Calculated properties

The (11-20) surface of Si3CGe2 (P3m1) (9.1 Å thick film) was studied in DFT (PBEsol), where its density of states within about 0.2 eV of the Fermi energy equals 0.166 states/eV per atom.
The (100) surface of KMnP (P4/nmm) (9.5 Å thick film) was studied in DFT (PBE) (remark: not the ground state), where its density of states within about 0.2 eV of the Fermi energy equals 0.593 states/eV per atom, its spin polarisation near the Fermi level equals -19.42 % and its maximum site-projected spin moment equals 2.738 μB.
Within DFT (PBEsol), the (0001) surface of C40 NbSi2 (P6422) (8.8 Å film) is found to have a density of states within about 0.2 eV of the Fermi energy of 0.766 states/eV per atom.
Within DFT (r2SCAN), a (110) film of Hf2PtCu (thickness t ≈ 9 Å) is found to have a density of states within about 0.2 eV of the Fermi energy of 0.890 states/eV per atom.